Simulation summary

formula	case	functional	remark	ΔE‡_rev [eV]
otherwise H-covered Si(001) with a (2×1) reconstruction	reaction SiHCl(g) → SiHCl* (addition to dangling bonds; the Si atom bridges the two sites) at the two atoms of one dimer (bare Ge and bare Ge), 2.36 nm² surface cell	rev-vdW-DF2//r2SCAN+rVV10	r2SCAN+rVV10 missed its lab check on barriers; a barrierless path may exist; other bonds change too	0.22